Simulation summary

VWSe<sub>2</sub>Te<sub>2</sub> (P-6m2) by rVV10 → lattice constant a 3.477 Å, lattice constant c 13.64 Å, density 7.535 g/cm³, mean distance to the nearest neighbour 2.653 Å
Cu<sub>3</sub>Sn (P6<sub>3</sub>/mmc), +1% (0001) biaxial strain by r2SCAN meta-GGA → lattice constant a 5.592 Å, lattice constant c 4.204 Å, density 9.024 g/cm³, mean distance to the nearest neighbour 2.615 Å, shortest distance from Cu to its first shell of neighbours 2.577 Å, longest distance from Cu to its first shell of neighbours 3.009 Å; vs experimental value: unstrained Cu3Sn (phase not stated): density 8.9 g/cm³ (298 K)